Cs5KBi2 in P-6m2 by r²SCAN+rVV10 => energy of formation -0.52 eV/atom
TlInF4 in C2/c, monoclinic by r2SCAN meta-GGA => energy of formation -2.56 eV/atom
C14H18CuIN4S2 in C2/c, monoclinic by r²SCAN+rVV10 => energy of formation -0.08 eV/atom
ScZrGe4 in Amm2, orthorhombic by r2SCAN meta-GGA => energy of formation -0.61 eV/atom
MgZrNi10 in Pmmm by r2SCAN meta-GGA => energy of formation -0.13 eV/atom
CsPaH2F8 in P-3, trigonal by r2SCAN meta-GGA => energy of formation -3.10 eV/atom
C9H14F5PSe in P-1, triclinic by r²SCAN+rVV10 => energy of formation -0.48 eV/atom
Ta12O29(PO4) in C2, monoclinic by r2SCAN meta-GGA => energy of formation -3.00 eV/atom
CaPd3O6 in Cmmm, orthorhombic by r2SCAN meta-GGA => energy of formation -1.16 eV/atom
Sr5Au3 in I4/mcm, tetragonal by r2SCAN meta-GGA => energy of formation -0.64 eV/atom
CaLaMg2 in P4/mmm, tetragonal by r2SCAN meta-GGA => energy of formation -0.10 eV/atom
Ti5Ru4Zn in P4/mmm, tetragonal by r2SCAN meta-GGA => energy of formation -0.71 eV/atom
CoRhIr in Imm2, orthorhombic by r2SCAN meta-GGA => energy of formation 0.06 eV/atom
YNiSi3 in Cmmm, orthorhombic by r2SCAN meta-GGA => energy of formation -0.71 eV/atom
K2BaRuO4 in I-4m2, tetragonal by r2SCAN meta-GGA => energy of formation -1.77 eV/atom
CuSeO4·5H2O in P-1 by r²SCAN+U+rVV10 => energy of formation -1.01 eV/atom; vs measured: formation enthalpy -1973.3 kJ/mol for CuSeO4(H2O)5, or -0.97391 eV/atom (single crystal, 298 K, solution calorimetry)
Hf4SnSiC2 in P-6m2, hexagonal by r2SCAN meta-GGA => energy of formation -0.84 eV/atom
Sr2RhIrGa4 in Amm2, orthorhombic by r2SCAN meta-GGA => energy of formation -0.63 eV/atom
CrRhPd6 in P4/mmm, tetragonal by r2SCAN meta-GGA => energy of formation -0.03 eV/atom
Nb2IrSi2 in P4/mbm by r2SCAN meta-GGA => energy of formation -0.72 eV/atom
LiNdBe2H8 in P-3 by r2SCAN meta-GGA => energy of formation -0.35 eV/atom
Rb3KVCl6 in R-3c, rhombohedral by r²SCAN+U+rVV10 => energy of formation -2.10 eV/atom
CsScTeSe in R3m by r²SCAN+rVV10 => energy of formation -1.66 eV/atom
Ca5Pd4 in Pnma, orthorhombic by r2SCAN meta-GGA => energy of formation -0.64 eV/atom
Hf2NiAu3Al2 in P3m1 by r2SCAN meta-GGA => energy of formation -0.57 eV/atom
Y2AgZn16 in R3m, rhombohedral by r2SCAN meta-GGA => energy of formation -0.28 eV/atom
Mg4Ag4Zn3 in I4/mmm, tetragonal by r2SCAN meta-GGA => energy of formation -0.12 eV/atom
Sr4BiSbO in Cmcm, orthorhombic by r²SCAN+rVV10 => energy of formation -1.79 eV/atom
SrRhZn3 in C2/m by r2SCAN meta-GGA => energy of formation -0.37 eV/atom
Y3SiN in Cmcm, orthorhombic by r2SCAN meta-GGA => energy of formation -1.12 eV/atom
TbNiGe3 in Cmmm, orthorhombic by r2SCAN meta-GGA => energy of formation -0.62 eV/atom
Ca6O5F in C2/m, monoclinic by r2SCAN meta-GGA => energy of formation -3.10 eV/atom